DFT results

methylated a-SiO2 slab modeling SiOCH, bearing 2.8 Si-CH3 groups and 1.4 OH groups per nm², reaction hexyne → C6H10(CH3)* (in which the surface's Si-C bond parts, with what it took from the surface in brackets; hexyne = 3-hexyne), 1.45 nm² of surface per supercell / HSE06-D3(BJ)//r²SCAN+rVV10 (remark: r2SCAN+rVV10 missed its lab check on barriers; one patch of a glass that a learned potential made; the slab may have a lower form) / energy barrier with respect to the adsorbed state 3.75 eV / saddle-point energy relative to the isolated reactants 2.90 eV
β-phase Si3N4 (0001) surface with areal densities of 6.0 NH2/nm² and 6.0 NH/nm², band of the symmetric N-H stretch of hydrogen-bonded NH2 bonded to Si (one mode per cell) at the reacting site after the step Mo(CO)6 → Mo(CO)5* + CO, computational cell 1.5 nm² in area / rev-vdW-DF2 (remark: not checked against measurements; the product may have lower forms) / IR intensity per cell with the field normal to the surface 1.6 km/mol
θ-Al2O3 in C2/m, interstitial H, in its lowest form at each charge / DD-r²SCAN (remark: not checked against measurements) / lowest principal value of the elastic dipole tensor for q = -1, EF = E_VBM (positive = expansive) 2.2 eV / intermediate principal value of the elastic dipole tensor (positive = expansive) for charge state -1, Fermi level at the VBM 6.9 eV / P_max(q = -1, EF = E_VBM), largest eigenvalue of the elastic dipole tensor (positive = expansion) 13.1 eV
the aqueous cleavage of the Si-Si bond of Si(OH)3-SiH3 (a cluster model of silicon) by F⁻, 4 further explicit waters, etchant at 1 mol/L, associative path / ωB97M-V/SMD//B3LYP-D4 (remark: this method missed its lab check) / gas-phase electronic energy component of the Gibbs free energy of activation at 25 °C -117.3 kJ/mol / solvation contribution to the Gibbs free energy of activation (implicit solvent, 25 °C) 93.5 kJ/mol / contribution of the zero-point energy change to the free energy of activation at 25 °C 9.3 kJ/mol / thermal enthalpy term in the activation free energy at 25 °C -2.2 kJ/mol / entropic component of the activation free energy (−TΔS, 25 °C) 57.7 kJ/mol
the gas-phase reaction TiF4(NMe3) → TiF4 + NMe3 / a collision-limit estimate on CCSD(T)//PBE0-D3(BJ) (remark: not checked against measurements) / upper bound on log10(k∞/s⁻¹) at 200 °C 6.8 / upper bound on log10(k∞/s⁻¹) at 300 °C 8.8 / upper bound on log10(k∞/s⁻¹) at 400 °C 10.2
the reaction CO* → C* + O* on Ir(111) precovered with 3.9 CH per nm², 1.03 nm² cell / r²SCAN+rVV10//rev-vdW-DF2 (remark: the same calculation in rev-vdW-DF2 missed its lab check on clean surfaces' barriers) / activation energy from the adsorbed reactant 3.56 eV / transition-state energy relative to the separately adsorbed products 1.93 eV / transition-state energy relative to the gas-phase reactant 1.31 eV / ETS(covered) − ETS(clean), both relative to the gas phase 0.49 eV
4H-SiC in P63mc, interstitial Li, 4H polytype, charge +1, no free-carrier scattering, 1e20 defects/cm³, averaged over directions / HSE06 (partly with r²SCAN force constants) + T-matrix and Boltzmann transport (remark: the same calculation in r2SCAN missed its lab check on dopants that give free carriers; the defect's scattering is probably a little low) / relative reduction in κph (300 K) 19 % / additional thermal resistivity at 300 K 0.49 m K/kW
amorphous oxide with a metal composition of In:Ga:Zn = 5:1:3, O atom (neighbours Zn at 1.99 Å (which has 5 O), In at 2.16 Å (5 O), In at 2.18 Å (6 O), In at 2.28 Å (5 O)), quenched sample no. 3, free of defects, convolved with a 1 eV broadening function, energies calibrated on the observed peak of ZnO / r²SCAN with a full core hole (remark: such values missed their lab check; a learned potential made the glass) / O K-edge absorption threshold (taken at a cross-section of 0.25 Mb) 531.46 eV / intensity-weighted mean energy of the O K-edge absorption (528–548 eV) 538.40 eV / O K-edge NEXAFS peak position (1st of 3) 532.7 eV / hν at the 2nd of 3 O K-edge absorption maxima 535.0 eV / energy of the 3rd of 3 peaks in the O K-edge XAS spectrum 538.5 eV
Ce-alloyed polar Pca2₁ Hf0.5Zr0.5O2 with Ce on 6.25% of cation sites, epitaxially strained to the (111) plane of the polar phase at -1% biaxial strain, in its own lowest-energy orientation, single Hf15Zr15Ce2O64 SQS / r2SCAN (remark: not checked against measurements) / total energy relative to the ferroelectric orthorhombic (Pca2_1) film 0.0 meV per formula unit
fluorinated monoclinic HfO2(-111), with 18.3 F per nm², ligand transfer F* + BCl3 → Cl* + BFCl2, which hands Cl to a top Hf atom (originally bonded to 5 F and 3 O; already with 1 Cl in place of as many F), 1.31 nm² cell / r²SCAN+rVV10 (remark: the starting surface has a lower form; the surface is metastable, as it has a lower form) / Cl-Hf separation at the saddle point (bond formed in the reaction) 2.46 Å / B-F separation at the saddle point (bond formed in the reaction) 1.44 Å / B-Cl separation at the saddle point (bond broken in the reaction) 2.21 Å / ω_imag at the TS, lower bound on its absolute value 76 cm⁻¹
transfer of CH3 from adsorbed Al(CH3) to the Al/Rh-terminated RhAl(110) surface, leaving Al* / harmonic transition-state theory on rev-vdW-DF2 (remark: this method missed its lab check on barriers) / base-10 logarithm of the forward reaction rate constant in s⁻¹ at 200 °C -3.0 / base-10 logarithm of the forward reaction rate constant in s⁻¹ at 300 °C -0.4 / base-10 logarithm of the forward reaction rate constant in s⁻¹ at 400 °C 1.5 / log10 of the reverse reaction rate per site in s⁻¹ at unit coverages and 300 °C 8.5
reaction OH* → H* + O* on Co/Si-terminated CoSi(100) precovered with 15.4 Si per nm², slab area 1.17 × 10⁻¹⁴ cm² per cell / harmonic transition-state theory on rev-vdW-DF2 (remark: this method missed its lab check on clean surfaces' barriers; the surface itself rearranges; the barrier may be too high, as the path starts above the reactants' lowest state) / base-10 logarithm of the forward reaction rate constant in s⁻¹ at 200 °C 1.0 / base-10 logarithm of the forward reaction rate constant in s⁻¹ at 300 °C 3.0 / base-10 logarithm of the forward reaction rate constant in s⁻¹ at 400 °C 4.3
CH3CHCH(a) → CH3CCH(a) + H(a) on the Si-terminated (111) face of NiSi2 / RPBE//rev-vdW-DF2 / activation energy from the adsorbed reactant 1.67 eV
SiCl2I2* dissociation to SiCl2I* + I* over the Ru/Si-terminated CsCl-type RuSi(110) slab / harmonic transition-state theory on r²SCAN+rVV10//rev-vdW-DF2 (remark: the same calculation in rev-vdW-DF2 missed its lab check on barriers; it probably has a faster way to split) / base-10 logarithm of the forward reaction rate constant in s⁻¹ at 200 °C 9.5 / base-10 logarithm of the forward reaction rate constant in s⁻¹ at 300 °C 10.2 / base-10 logarithm of the forward reaction rate constant in s⁻¹ at 400 °C 10.6 / log10 of the reverse reaction rate per site in s⁻¹ at unit coverages and 300 °C -6.1 / reactive sticking coefficient at 300 °C (log10) 0.0
free pair of neutral silver and cadmium atoms, in the lowest electronic state located / scalar-relativistic r²SCAN / HOMO level at 0.35 Å separation -4.55 eV / HOMO level at 0.4 Å separation -4.11 eV / HOMO level at 0.45 Å separation -4.51 eV / HOMO level at 0.5 Å separation -5.11 eV / HOMO level at 0.6 Å separation -4.27 eV / HOMO level at 0.7 Å separation -2.49 eV
H-transfer step from adsorbed CH2C(O)CHCHC(CC)CC to the Ru(10-11) surface, CH2C(O)CHCHC(CC)CC* → CH2C(O)CHCC(CC)CC* + H* / rev-vdW-DF2 (remark: not checked against measurements) / ΔE of reaction with adsorbates at infinite separation 0.07 eV